Simulation summary

When Ca2Au2O3 in Pmma is calculated with DFT-r2SCAN, the magnetic moment per atom is 0.00 Bohr magnetons per atom. When WCuSi2 in Cm is calculated with DFT-r2SCAN, the magnetic moment per atom is 0.00 Bohr magnetons per atom.